trigonal CoNiCu2 (space group P3m1, #156), Ga substituting for Ni (next to 3 Co, 3 Cu and 6 Ni), 25% Ga by r²SCAN => density of states within about 0.4 eV of the Fermi level 0.589 states/eV per atom, largest spin moment on one atom 1.983 μB
orthorhombic WInO4 (space group Cmmm, #65), neutral W monovacancy, 24-atom cell by PBEsol => density of states within about 0.4 eV of the Fermi level 0.569 states/eV per atom